With DFT (r2SCAN), we obtain for Tl3RhO6 in R-3 a mean Bader basin volume (Tl) of 17.4 Å³, a mean Bader basin volume (Rh) of 11.6 Å³ and a mean Bader basin volume (O) of 12.6 Å³.